Simulation summary

When tetragonal Ti4PtCu (space group P4/mmm, tetragonal) is calculated with PET-OMat-S (machine-learned potential), the ΔE_f is -0.4 eV/atom. When tetragonal NbTi3 (space group I4/mmm, tetragonal) is calculated with LAK (remark: doubtful: it includes the strain energy of another functional's geometry), the ΔE_f is 0.1 eV/atom. We ran r2SCAN+rVV10 on tetragonal Y3Ru2Cu (space group P4/mmm, tetragonal) and found that its volume is 20 Å^3/atom. We ran DFT-PBEsol on cubic calcium fluosilicate (space group Fm-3m, cubic) and found that its modulus of rigidity (Hill average) is 28.10 GPa, its VRH Young's modulus is 73.98 GPa, its single-crystal elastic constant C11 is 171.7 GPa, its single-crystal elastic constant C12 is 14.81 GPa and its single-crystal elastic constant C44 is 11.73 GPa.